First-principles data

Compound; Symmetry; Case; Method; Remark; Result
Ba2Zr7O16; R-3; -; r²SCAN; -; "average on-site harmonic force constant for barium 147 N/m; average on-site harmonic force constant for zirconium 327 N/m; average on-site harmonic force constant for oxygen 190 N/m"
NbVO4; C2/m; evaluated at temperature T = 600 K; r2SCAN+U; -; "frequency below which phonons contribute 50% of κL in 100 nm grains 107 cm⁻¹; frequency below which phonons contribute 90% of κL in 100 nm grains 355 cm⁻¹"
Sr2CuZn2P3; P63/mmc; holes; r2SCAN + spin-orbit coupling; The undoped crystal's own electrons and holes change the coefficient by 10 μV/K or more up to 10¹⁹ per cm³ at 600 K and up to 10²⁰ at 900 K, and the second set's often at heavier doping and lower temperature too. Those values hang on the gap, and on giving electrons and holes the same relaxation time. r2SCAN usually makes a gap too narrow. HSE06 gives these bands a gap of 0.81 eV; "thermopower at 600 K for a doping level of 1e+18 cm⁻³ 117 μV K⁻¹; thermopower at 600 K for a doping level of 1e+19 cm⁻³ 316 μV K⁻¹; thermopower at 600 K for a doping level of 1e+20 cm⁻³ 171 μV K⁻¹; thermopower at 600 K for a doping level of 1e+21 cm⁻³ 27 μV K⁻¹"
Nd3GaO6; Cmc21; -; r²SCAN; -; "√⟨u²⟩ per Cartesian component for Nd at 298 K 0.068 Å; √⟨u²⟩ per Cartesian component for Ga at 298 K 0.069 Å; √⟨u²⟩ per Cartesian component for O at 298 K 0.081 Å"
GaAl2P3; Cc; -; r²SCAN; -; highest infrared-active longitudinal optical mode frequency 484 cm⁻¹
VMoF6; R-3; evaluated at temperature T = 300 K; r2SCAN+U; -; "κL,a 8.5 W m-1 K-1; lattice contribution to the b-axis thermal conductivity 8.5 W m-1 K-1; κL,c 12 W m-1 K-1"
Zn2(AsO4)(OH); Pnnm; -; r²SCAN; -; "phonon cut-off frequency ν_max 3742 cm⁻¹; average phonon frequency 516 cm⁻¹; ΘD from the first moment of the phonon DOS 990 K; largest gap in the phonon spectrum 2817 cm⁻¹; zero-point vibrational energy 96.0 meV atom⁻¹; isochoric specific heat capacity (298 K) 0.550 J/(g K)"
Sn2B2O5; P1; holes; HSE06 + spin-orbit coupling; -; "thermopower at 600 K for a doping level of 1e+18 cm⁻³ 746 μV K⁻¹; thermopower at 600 K for a doping level of 1e+19 cm⁻³ 548 μV K⁻¹; thermopower at 600 K for a doping level of 1e+20 cm⁻³ 348 μV K⁻¹; thermopower at 600 K for a doping level of 1e+21 cm⁻³ 140 μV K⁻¹"